First-principles data

With rVV10, we obtain for PdNb2TeSe5 in Cm a volume per atom of 24 Å³ per atom.